First-principles data

formula	space group	system	theory	remark	result
rhombohedral Zr₂V₃Ir	No. 166	-	PBEsol	-	calculated Eg 0.0 eV
trigonal YInW₂O₈	No. 164	-	PBEsol	-	Debye temperature from elastic constants 194.5 K
orthorhombic W₄MoC₅	No. 38	-	PBEsol	-	bulk resistivity at room temperature 10 μΩ-cm
trigonal HfTi₂ZrN₄	No. 156	-	PBEsol	-	E_f -1.8 eV per atom
orthorhombic Al₂STe₂	No. 44	-	HSE06	-	calculated Eg 3.3 eV
tetragonal CaCuTeF	No. 129	-	PBEsol+SOC	-	E_f -1.9 eV per atom
orthorhombic CoAsTe	No. 31	-	PET-OMAD-S (machine-learned potential)	-	average volume per atom 18 Å³/atom
tetragonal HfTiLi₂	No. 99	-	PBEsol	-	bulk resistivity at room temperature 41 μΩ-cm
rhombohedral Pb₃CdSe₃Te	No. 160	-	r2SCAN+rVV10	-	calculated direct gap Eg,dir 0.908 eV
tetragonal TaFeRh₂	No. 123	-	BEEF-vdW	doubtful	E_f -0.4 eV per atom
HfPdAgAl	F-43m	at 5 GPa	SevenNet-0 (machine-learned potential)	-	lowest q = 0 optical phonon frequency ν_opt (minus sign if imaginary) 98.87 cm-1
SnB	R3m	-	HISS	-	average volume per atom 16 Å³/atom